First-principles data

Crystal	System	Functional	Remark	Result
gaseous GaCl2(PH3)	name: dichloro(phosphine)gallium	G0W0@ωB97X-D3(BJ)//ωB97X-D3(BJ)	not checked against measurements	binding energy of occupied level 13 (counted from the highest, with levels of like energy grouped) 15.5 eV; binding energy of occupied level 14 (counted from the highest, with levels of like energy grouped) 22.6 eV; binding energy of occupied level 15 (counted from the highest, with levels of like energy grouped) 24.0 eV; binding energy of occupied level 16 (counted from the highest, with levels of like energy grouped) 24.4 eV; binding energy of occupied level 17 (counted from the highest, with levels of like energy grouped) 26.6 eV; binding energy of occupied level 18 (counted from the highest, with levels of like energy grouped) 26.6 eV
gaseous BMe2(tBu)	name: (tert-butyl)dimethylborane	G0W0@ωB97X-D3(BJ)//ωB97X-D3(BJ)	not checked against measurements	binding energy of occupied level 13 (counted from the highest, with levels of like energy grouped) 21.8 eV; binding energy of occupied level 14 (counted from the highest, with levels of like energy grouped) 22.3 eV; binding energy of occupied level 15 (counted from the highest, with levels of like energy grouped) 22.8 eV; binding energy of occupied level 16 (counted from the highest, with levels of like energy grouped) 25.2 eV
gaseous IrBr	name: iridium monobromide	G0W0@ωB97X-D3(BJ)//ωB97X-D3(BJ)	not checked against measurements	binding energy of occupied level 13 (counted from the highest, with levels of like energy grouped) 12.5 eV; binding energy of occupied level 14 (counted from the highest, with levels of like energy grouped) 12.8 eV; binding energy of occupied level 15 (counted from the highest, with levels of like energy grouped) 23.6 eV
gaseous Hf(NMe2)(OH)3	name: (dimethylamido)trihydroxohafnium	G0W0@ωB97X-D3(BJ)//ωB97X-D3(BJ)	not checked against measurements	binding energy of occupied level 13 (counted from the highest, with levels of like energy grouped) 19.7 eV; binding energy of occupied level 14 (counted from the highest, with levels of like energy grouped) 22.6 eV; binding energy of occupied level 15 (counted from the highest, with levels of like energy grouped) 26.9 eV; binding energy of occupied level 16 (counted from the highest, with levels of like energy grouped) 29.8 eV
gaseous CrCp(CO)2(NO)	name: dicarbonyl(cyclopentadienyl)(nitrosyl)chromium	G0W0@ωB97X-D3(BJ)//ωB97X-D3(BJ)	not checked against measurements	binding energy of occupied level 13 (counted from the highest, with levels of like energy grouped) 18.5 eV; binding energy of occupied level 14 (counted from the highest, with levels of like energy grouped) 18.6 eV; binding energy of occupied level 15 (counted from the highest, with levels of like energy grouped) 21.3 eV; binding energy of occupied level 16 (counted from the highest, with levels of like energy grouped) 23.1 eV; binding energy of occupied level 17 (counted from the highest, with levels of like energy grouped) 27.6 eV; binding energy of occupied level 18 (counted from the highest, with levels of like energy grouped) 34.3 eV
gaseous Hf(MeCp)Me	name: methyl(methylcyclopentadienyl)hafnium	G0W0@ωB97X-D3(BJ)//ωB97X-D3(BJ)	not checked against measurements; spin-contaminated	binding energy of occupied level 13 (counted from the highest, with levels of like energy grouped) 18.2 eV; binding energy of occupied level 14 (counted from the highest, with levels of like energy grouped) 20.7 eV; binding energy of occupied level 15 (counted from the highest, with levels of like energy grouped) 21.6 eV; binding energy of occupied level 16 (counted from the highest, with levels of like energy grouped) 22.6 eV; binding energy of occupied level 17 (counted from the highest, with levels of like energy grouped) 24.0 eV; binding energy of occupied level 18 (counted from the highest, with levels of like energy grouped) 27.1 eV
gaseous IrBr(CO)	name: bromo(carbonyl)iridium	G0W0@ωB97X-D3(BJ)//ωB97X-D3(BJ)	not checked against measurements	binding energy of occupied level 13 (counted from the highest, with levels of like energy grouped) 19.9 eV; binding energy of occupied level 14 (counted from the highest, with levels of like energy grouped) 23.1 eV; binding energy of occupied level 15 (counted from the highest, with levels of like energy grouped) 35.5 eV
gaseous Se(NH2)(OtBu)	name: amido(tert-butoxo)selenium	G0W0@ωB97X-D3(BJ)//ωB97X-D3(BJ)	-	binding energy of occupied level 13 (counted from the highest, with levels of like energy grouped) 17.2 eV; binding energy of occupied level 14 (counted from the highest, with levels of like energy grouped) 18.3 eV
gaseous C6H5Br	name: bromobenzene	G0W0@ωB97X-D3(BJ)//ωB97X-D3(BJ)	-	binding energy of occupied level 13 (counted from the highest, with levels of like energy grouped) 19.6 eV